First-principles data

With r2SCAN ΔSCF on r2SCAN+rVV10 geometries, we obtain for a surface Al atom (bonded to 6 Ru and 4 Al, and to Ru of the adsorbate; level with the adsorbate-free surface's top heavy atom; one of 2 alike) beside intact adsorbed (2,4-dimethylpentadienyl)(ethylcyclopentadienyl)ruthenium on clean RuAl(110) (coverage 1.00 × 10¹⁴ cm⁻²) (remark: its lab check passed, but had no case like this; partly dissociated, with a bond stretched by over 18%) an Al 2p3/2 relative binding energy (substrate line set to zero) of 0.06 eV, an Al 2p3/2 XPS shift due to initial-state effects, measured from the substrate's own peak of 0.19 eV and a core-hole screening contribution to the Al 2p3/2 BE shift relative to the substrate signal of -0.13 eV.

Calculations on a surface Al atom (bonded to 6 Ni and 4 Al, and to N of the adsorbate; level with the adsorbate-free surface's top heavy atom) beside intact adsorbed Co(CO)3(NO) on clean NiAl(110) (coverage 1.08 × 10¹⁴ cm⁻²) with RPBE ΔSCF on r2SCAN+rVV10 geometries (remark: its lab check passed, but had no case like this) yield an Al 2p3/2 relative binding energy (substrate line set to zero) of 0.00 eV.